Calculated properties

formula & system & theory & mean Born effective charge of Nd [e] & mean Born effective charge of Zr [e] & mean Born effective charge of O [e] \\
\hline
monoclinic (P21/c) ZrO2 with Nd on 6.25% of the cation sites and compensating vacancies on 1.56% of the O sites & clamped to the polar phase's (111) plane at +2% biaxial strain, in its own lowest orientation, one quasi-random Zr30Nd2O63 cell & r²SCAN+rVV10 & 4.18 & 5.29 & -2.65 \\